(100) Mn7InN2 surface [Fm-3m, #225] / r2SCAN meta-GGA (remark: on the Mn3In side of (100), next to Mn) / energy barrier for dissociating gaseous H2 on the surface (r²SCAN) 0.17 eV / energy of the H2 dissociation transition state with the r2SCAN functional 0.17 eV / r²SCAN co-adsorption energy of adjacent H2 fragments -0.92 eV